We ran r2SCAN+rVV10 on tetrakis(dimethylamido)hafnium adsorbed on a full inhibitor layer of acetylacetone (enol) (bound by Hacac → C5H7O2* + ½ H2; 2.7 per nm²), less one molecule per cell, on bare W(110) surface (slab cell with a surface area of 1.48 nm²) and found that its shortest H–W distance between the molecule and the surface (H in the molecule, W in the surface) is 2.52 Å, its height of the precursor Hf atom above the topmost heavy atom of the undisturbed layer is 2.5 Å and its q_Bader of the adsorbed molecule is 0.00 e.
We ran HSE06-D3(BJ)//r2SCAN+rVV10 on the reaction Ru(PhEt)(Et-chd·H)* + H2 → RuH(PhEt)(Et-chd·H)* + H* (with that H on an atom that held the fragment) on a-Al2O3 with 7.2 OH groups per nm² after chemisorption of Ru(PhEt)(Et-chd) at a surface O-H site to form O-Ru(PhEt)(Et-chd·H)* (slab cell with a surface area of 1.11 nm²) (remark: not checked against measurements; a product has no bond to the surface, and might desorb; one patch of a glass that a learned potential made; other bonds change too; the reference surface relaxed to a lower form; the slab has a lower form; the surface rearranged as it relaxed) and found that its ΔE_rxn (separated reactants → adsorbed products) is -1.34 eV.
When an H atom (neighbours In at 1.80 Å (which has 4 O), Zn at 1.98 Å (5 O); nearest O at 2.50 and 2.56 Å) at interstitial H (charge -1; as H on metal; nearest metals In at 1.8 Å, Zn at 2.0 Å, In at 2.8 Å, Ga at 2.9 Å and Zn at 3.2 Å) in amorphous In-Ga-Zn oxide (In:Ga:Zn = 1:3:2) is calculated with LAK on r2SCAN geometries (remark: such values missed their lab check, which had only other elements; a learned potential made the glass; usually not the lowest form at this charge), the C_Q (e²qQ/h) of ²H is 0.046 MHz and the electric field gradient asymmetry parameter is 0.45.
We ran HSE06 on r2SCAN geometries on an O atom (bonded to 3 Zn; to 4 Zn without the defect; 3.19 Å from the defect) at an O vacancy (charge +2; the missing O was bonded to 4 Zn; nearest metals Zn at 2.4 Å, Zn at 2.5 Å, Zn at 2.5 Å, Zn at 2.7 Å and Zn at 3.6 Å) in a-GaZnO (Ga:Zn = 1:5) (remark: such values missed their lab check; a learned potential made the glass) and found that its ¹⁷O NMR quadrupolar coupling parameter C_Q is 3.73 MHz.
When a germanium–oxygen divacancy (V_Ge–V_O) in argutite (germanium dioxide) (charge -2, atom: O with 2 Ge at 1.74 to 1.76 Å, 2.0 Å from the defect) is calculated with DFT-r2SCAN, the ground-state q_Bader(O) is -1.26 e and the change in O Bader charge relative to the perfect crystal is 0.03 e.
When TaN (P-6m2) is measured, a = 2.925, c = 2.876 Å (δ, WC type, N-deficient, TaN0.80-TaN0.90). When theta-TaN (P-6m2) is calculated with RPBE, the cell length a is 2.964 Å and the c-axis length is 2.913 Å.
We ran PBEsol on HSE06 geometries on the iron–hydrogen complex (Fe_i–H_i) in Si (silicon) (charge +1, spin 1, about Cs symmetry, nucleus: Si with 1 H at 1.64 Å, 4 Si at 2.36 to 2.55 Å and 1 Fe at 2.44 Å, 2.44 Å from the atom with the most spin) and found that its Voronoi atomic spin population ρ is -0.021 electrons.
When D024 TiPt3 (P63/mmc) (r2SCAN structure) is calculated with LAK + Boltzmann transport with a constant mean free path (remark: the same calculation in r2SCAN missed its lab check), the weak-field ordinary Hall coefficient at 295 K with the magnetic field along the a axis is 7.47 ×10⁻¹⁰ m³/C, the low-field ordinary Hall coefficient R_H at 295 K for B ∥ c is 96.5 ×10⁻¹⁰ m³/C and the ordinary R_H at 295 K (low-field limit, directional average, negative if electron-like) is 37.1 ×10⁻¹⁰ m³/C.
When the aqueous reaction of H3PO4 with Si(OH)F2–NHSiH3 (a molecular model of silicon nitride) to cleave the Si–N linkage (microsolvated by 3 extra waters, 1 mol/L etchant, associative route) is calculated with ωB97M-V/SMD//B3LYP-D4 (remark: this method missed its lab check; ωB97M-V's Si-N barriers are far below those from measured etch rates), the ΔE‡_elec(gas) contribution to ΔG‡ (25 °C) is -106.7 kJ mol⁻¹, the implicit solvation term in ΔG‡ (25 °C) is 64.4 kJ mol⁻¹, the zero-point correction to the Gibbs free energy barrier at 25 °C is 9.8 kJ mol⁻¹, the thermal enthalpy contribution to ΔG‡ at 25 °C is -7.8 kJ mol⁻¹ and the −TΔS contribution to ΔG‡ at 25 °C is 73.0 kJ mol⁻¹.
We ran transition-state theory on optB88-vdW//r2SCAN+rVV10 on TaCl5 adsorbed on bare Mo(110) surface (slab cell with a surface area of 1.12 nm²) (remark: not checked against measurements) and found that its Arrhenius activation energy of molecular desorption at 250 °C is 4.13 eV, its log10 of the first-order rate constant for molecular desorption in s⁻¹ at 150 °C is -31.8, its log10 of the first-order rate constant for molecular desorption in s⁻¹ at 250 °C is -22.4, its log10 of the first-order rate constant for molecular desorption in s⁻¹ at 350 °C is -16.0 and its log10 of the first-order rate constant for molecular desorption in s⁻¹ at 450 °C is -11.4.
When the 108 O atoms in a-InGaO (In:Ga = 1:1) (quenched structure 1, no defects) is calculated with DFT-r2SCAN (remark: such values missed their lab check; a learned potential made the glass), the mean absolute ¹⁷O NQCC (C_Q) over all O nuclei is 4.12 MHz, the ⟨abs(C_Q)⟩ of ¹⁷O over the 68 sites with 3 metal–O bonds each is 4.99 MHz and the ⟨abs(C_Q)⟩ of ¹⁷O over the 40 sites with 4 metal–O bonds each is 2.63 MHz.
We ran LAK on r2SCAN geometries on an O atom (neighbours Zn at 1.96 Å (which has 3 O), In at 2.09 Å (5 O), In at 2.12 Å (5 O); 3.19 Å from the defect) at interstitial H (charge -1; as H on metal; nearest metals Zn at 1.6 Å, Zn at 1.7 Å, Ga at 3.7 Å, In at 3.8 Å and Zn at 3.9 Å) in amorphous InGaZnO4 of low density (4.75 g/cm³) (remark: such values missed their lab check; a learned potential made the glass; usually not the lowest form at this charge; includes a lasting rearrangement of the glass) and found that its ¹⁷O NMR quadrupolar coupling parameter C_Q is 3.88 MHz and its electric field gradient asymmetry parameter is 0.64.
When one impact of a neutral 6.8 eV Xe atom on bare Pt(111) surface (incidence angle 45° from the surface normal, impact parameters 0.97 and 1.34 Å to two top-layer Pt atoms, slab at 0 K, depth measured from the topmost host atom, positive inward) is calculated with r2SCAN molecular dynamics (remark: one trajectory, not a mean), the projectile d_NN (t = 1.3 fs) is 4.43 Å, the projectile d_NN (t = 24 fs) is 3.82 Å, the projectile d_NN (t = 44.4 fs) is 3.32 Å, the projectile d_NN (t = 64.8 fs) is 2.87 Å, the projectile d_NN (t = 85.7 fs) is 2.54 Å and the projectile d_NN (t = 108.2 fs) is 2.44 Å.
We ran scalar-relativistic r2SCAN on a neutral S atom interacting with a neutral Ar atom in vacuum (lowest electronic state obtained, classical binary collision, repulsive part of the potential only, energy in the centre-of-mass frame) (remark: not checked against measurements) and found that its momentum-transfer cross section at 100 eV is 3.35 Å², its momentum-transfer cross section at 300 eV is 1.93 Å², its momentum-transfer cross section at 1000 eV is 0.827 Å² and its momentum-transfer cross section at 3000 eV is 0.355 Å².
We ran DD-r2SCAN on an oxygen-site vacancy (V_O) in baddeleyite-type hafnium oxide (at the O site with 3 Hf neighbors (average distance 2.08 Å), spin moment 0 μB in the +2 charge state and 1 μB in the +1 charge state) (remark: the host also self-traps holes; such barriers missed their lab check, and real ones can be far lower) and found that its classical hole capture barrier at charge +1 from the configuration coordinate diagram is 1.77 eV and its Marcus barrier for hole capture in charge state +1 is 1.45 eV.
When gaseous WOF (at 10 Pa with 100 Pa N2 as the bath gas) is calculated with unimolecular rate theory on PBE0-D3(BJ) (remark: the same calculation in ωB97M-V missed its lab check on main-group rates; spin-orbit coupling is treated only roughly; a ground state's spin is unsure), the upper-limit log10 k_tot (k_tot in s⁻¹), single-step unimolecular dissociation, all channels, 100 °C is -71.1, the upper-limit log10 k_tot (k_tot in s⁻¹), single-step unimolecular dissociation, all channels, 200 °C is -54.0, the upper-limit log10 k_tot (k_tot in s⁻¹), single-step unimolecular dissociation, all channels, 300 °C is -42.9 and the upper-limit log10 k_tot (k_tot in s⁻¹), single-step unimolecular dissociation, all channels, 400 °C is -35.1.